titanium beryllium oxide Ti3BeO (Cmcm)
functional: r2SCAN meta-GGA
compression modulus: 166 GPa

nickel titanium niobium nitride NiTi2NbN5 (Cm)
functional: r2SCAN meta-GGA
theoretical smallest valence-to-conduction band separation at the same k-point: 1.02 eV

Ni2VSb (P63/mmc), double counting: fixed, bands: r2scan, kelvin: 600
functional: r²SCAN+DMFT at 600 K with a fixed double counting, paramagnetic
paramagnetic DMFT band gap: 0.0 eV
maximum persistent local magnetic moment along one axis in the paramagnetic state (DMFT): 0.82 Bohr magnetons
largest instantaneous local magnetic moment along one axis from DMFT: 2.15 Bohr magnetons

(0001)-oriented intermetallic Co6PdPt surface (P-6m2)
functional: r2SCAN meta-GGA
γ_surf: 2.08 J/m2

strontium hafnium cobalt phosphide SrHf2CoP4 (P2_1/m)
functional: r2SCAN meta-GGA
largest atom-resolved magnetic moment: 0.87 Bohr magnetons
J_s: 0.00 T
abs(P(E_F)): 0.00 %
lowest energy among non-FM spin configurations, referenced to FM: -16 meV per magnetic atom

niobium nickel phosphide NbNi3P3 (P2_1/m), non-spin-polarized
functional: r²SCAN+rVV10
heat of formation: -0.59 eV per atom

Cu2PSe4F (C2/m)
functional: r²SCAN+rVV10
heat of formation: -0.52 eV per atom

Sc5Co2Pd4Sn2Sb3 (I-4m2)
functional: r2SCAN meta-GGA
volume per atom: 19.8 Å³ per atom